First-principles data

compound	space group	system	method	result
ordered AlP0.25As0.375Sb0.375	P3m1, trigonal	ε_[0001] = -2.4%, uniaxial	HSE06@PBE	calculated lowest direct bandgap 0.732 eV
ScSbGe2Te2	P4mm	+0.5% biaxial strain in the (001) plane	GGA-PBEsol	mean atomic volume 23 Å3/atom
ordered GeS0.2Se0.2Te0.6	Cm, monoclinic	ε_[010] = +1%, uniaxial	DFT-LDA	mean atomic volume 24 Å3/atom
Zn3GeO4	R3m, rhombohedral	+1% (0001) biaxial strain, out-of-plane dimension fixed	rev-vdW-DF2	calculated band gap 0.2 eV